Calculated properties

[transition-state theory on optB88-vdW//r2SCAN+rVV10] amorphous SiO2 with 4.1 OH per nm², reaction O-H* + Mo(cht)(CO)3 → O-Mo(CO)3(cht·H)* (Mo(cht)(CO)3 = tricarbonyl(cycloheptatriene)molybdenum) at a full inhibitor layer of (dimethylamino)trimethylsilane (bound by SiMe3(NMe2) + H* → SiC3H9* + C2H7N; 2.8 per nm²), 1.45 nm² cell, gas at 10 Pa (remark: not checked against measurements; an upper limit; from a constrained structure, not a true saddle; one patch of a glass that a learned potential made; the final products' energy is unknown; the slab has a lower form; the true top may be higher; with estimated vibrations): log₁₀ of the net reaction rate per surface site (s⁻¹) at 150 °C, side reactions ignored = -19.3, log₁₀ of the net reaction rate per surface site (s⁻¹) at 250 °C, side reactions ignored = -15.9, log₁₀ of the net reaction rate per surface site (s⁻¹) at 350 °C, side reactions ignored = -13.6
[LAK on r2SCAN geometries] amorphous InGaZnO₄, O atom (bonded to 2 In and 2 Zn; 2.78 Å from the defect) at interstitial H (charge -1; as H on metal; nearest metals In at 2.1 Å, In at 2.1 Å, Zn at 2.7 Å, Ga at 2.7 Å and In at 2.7 Å) (remark: such values missed their lab check; a learned potential made the glass; usually not the lowest form at this charge; the sign means little, as η is near 1): ¹⁷O QCC (C_Q) = -1.38 MHz